Simulation summary

[DFT (r2SCAN)] MgCdSe2 (space group I-42d): compression modulus = 51 GPa